First-principles data

CoFeB2 (space group Pmn2_1, no. 31), +1.5% biaxial strain in the (010) plane / LDA / computed band-gap energy 0.00 eV
Al2CoRu (space group Fm-3m, no. 225), -2.4% uniaxial strain along [111], other dimensions held / PBE / lowest optical phonon frequency at Γ (imaginary shown as negative) 219.8 1/cm